| Crystal | Symmetry | System | Theory | Result |
|---|---|---|---|---|
| Co1 Pt1 Si2 | Pmc2₁, orthorhombic | (010) slab, 17.7 Å slab | PET-OMat-S (machine-learned potential) | surface energy σ 2.0 J/m² |
| As1 In2 N1 | P3m1, trigonal | (11-20) slab, 5.9 Å slab | PBE | average distance from each atom to its closest neighbor 2.269 Å; height difference between the highest and lowest nuclei in the film 4.915 Å; minimum nearest-neighbour distance 2.099 Å |
| Pb3SSeTe | P3m1 | (11-20) surface, 8.7 Å film | PBE | EA 3.6 eV |
| La2 Ni1 S4 | I4/mmm, tetragonal | - | PBE | enthalpy of formation -1.5 eV per atom |
| Ir1 O8 Ru3 | C2/m, monoclinic | neutral Ru vacancy (site 2 of 2), 24-atom simulation cell, with respect to the elemental phases | SevenNet-0 (machine-learned potential) | ΔE_f 3.3 eV |
| Ge4SSe2Te | Pm | - | rev-vdW-DF2 | bulk modulus 29 GPa |
| Hf1 S1 Se1 | - | two-dimensional structure | PBE | EA 5.1 eV |
| Al10 Mo1 Ti1 | P312, trigonal | neutral Al vacancy (site 3 of 5), 36-atom simulation cell, with respect to the elemental phases | PBE | ΔE_f 2.1 eV |